DFT results

## CoInO5Te in P21, No. 4
r2SCAN+U+rVV10 results
average volume per atom: 11.8 Å³ per atom